- CeMoO4Br [Pc]: r2SCAN+U shifted to the HSE06 gap zero-frequency electronic refractive index 2.11, electronic dielectric constant 4.46, index of refraction at 589 nm 2.18, long-wavelength refractive-index anisotropy 0.056, birefringence at 589 nm 0.064, threshold energy for direct absorption of 1 per micrometer 2.78 eV
- orthorhombic CH2N5Rb [Pnma]: r2SCAN+rVV10 shifted to the HSE06 gap zero-frequency electronic refractive index 1.67, electronic dielectric constant 2.80, index of refraction at 589 nm 1.70, long-wavelength refractive-index anisotropy 0.263, birefringence at 589 nm 0.280, Abbe coefficient 42